1. Mn substituting for Mo at the (112)[1-10] symmetric tilt grain boundary in C11b MoSi2, 1.22 solute atoms per nm²: r2SCAN shortest Mn–Si interatomic distance 2.37 Å, Q_Bader of solute Mn 0.20 e, grain boundary expansion relative to the clean boundary, measured along the boundary normal -0.02 Å